* WNa2O4 (C2/c): PBE formation energy per atom -2.1 eV per atom; vs measured: WNa2O4 (cubic, Fd-3m): formation enthalpy -1547 kJ/mol, or -2.291 eV/atom (298 K)